Crystal & Space group & Case & Method & Remark & Surface formation energy [J/m2] \\
\hline
Sr16Bi8Sc7RhO48 & P-1 & (001) surface & r2SCAN meta-GGA & may be polar & 1.19 \\
Ca4Fe14O25 & R32 & (10-14) surface & r2SCAN+U & - & 1.29 \\
Cu2GaAlTe4 & Pmn21 & (110) surface & r2SCAN meta-GGA & - & 0.31 \\
Sn$_{3}$MnO$_{8}$ & P2$_{1}$/c, No. 14 & (0 1 1) facet & r2SCAN+rVV10 & may be polar & 1.84 \\
germanium disulfide & I$\bar{4}$3m, No. 217 & (2 1 1) facet & r2SCAN+rVV10 & - & 0.45 \\
VZrB$_{4}$ & Pbam, No. 55 & (1 1 0) facet & r2SCAN meta-GGA & - & 2.93 \\
Zr$_{21}$Si$_{6}$C$_{6}$N$_{22}$ & P$\bar{3}$m1, No. 164 & (0001) facet & r2SCAN meta-GGA & - & 2.96 \\
Gd2YHO3ClF & P-3m1 & (0001) surface & r2SCAN+rVV10 & - & 0.15 \\
Hf$_{5}$Y$_{4}$N$_{10}$ & P2/m, No. 10 & (0 0 1) facet & DFT-LDA & - & 1.83 \\
Hf$_{2}$Au$_{2}$AgNaO$_{6}$ & C2/m, No. 12 & (1 1 $\bar{1}$) facet & r2SCAN meta-GGA & - & 0.90 \\
AlCo$_{3}$Si$_{5}$ & C2/c, No. 15 & (1 1 $\bar{1}$) facet, no spin & r2SCAN meta-GGA & - & 1.94 \\
YZnAsS & R3m & (10-17) surface & r2SCAN+rVV10 & may be polar & 1.02 \\